Computed values

1. MoZrHf, thin film exposing the (100) face, about 8 Å thick, with Ti for the outermost Zr: vdW-DF3-opt2 calculated energy band gap 0.0 eV
2. rhombohedral LaBaTe2 (R-3m), (11-20)-oriented surface, 7.0 Å film: r2SCAN+rVV10 calculated energy band gap 0.0 eV